Calculated properties

1. Eu(PF₆)Br [R3m]: r2SCAN+U, with Eu²⁺ and U = 5 eV r2SCAN+U energy of the lowest unoccupied 4f state 12.1 eV, uppermost filled 4f level position calculated with r2SCAN + Hubbard U 1.3 eV
2. EuCu₂ [Imma]: r2SCAN+U, with Eu²⁺ and U = 5 eV r2SCAN+U energy of the lowest unoccupied 4f state 8.5 eV, uppermost filled 4f level position calculated with r2SCAN + Hubbard U -1.7 eV